PdSe₃Sn (C2/m), neutral palladium vacancy, 30-atom cell by DFT-LDA (remark: doubtful: the moment doesn't fit the electron count, so bands are partly filled on this k-mesh) => net magnetic moment of the simulation cell (spin only) 1.407 Bohr magnetons, maximum local spin moment 0.169 Bohr magnetons
P₂S₆Th (P4₂/m), neutral phosphorus vacancy, 36-atom cell, from the pure elements by MACE-MPA-0 (machine-learned potential) => formation energy E_f 2.85 eV
La5In3 (I4/mcm) by PET-MAD-S 1.6 (machine-learned potential) => volume 32.3 Å^3/atom
S₈SnTi₂Zr (P2/m), antimony at the tin position, 1 in 4 by r²SCAN+D3(BJ) => ΔE_sub 0.79 eV
BiHSrZn (P3m1), (11-20) surface, 9.0 Å film by HSE06 hybrid DFT => slab thickness between the outermost nuclei 8.947 Å, closest atom–atom distance 1.626 Å
C₂Nb₂Zr (Immm), (100) surface, 9.7 Å film by HSE06 hybrid DFT (remark: doubtful: it includes the strain energy of another functional's geometry) => surface energy 3.34 J m-2
Na4InBr5 (I4/m), (001) surface, 12.2 Å film by r2SCAN meta-GGA => E_vac − E_CBM 1.54 eV
Al₂As₃Ga (Pmn2₁), (010) surface, 12.1 Å film by HISS => E_vac − E_CBM 3.99 eV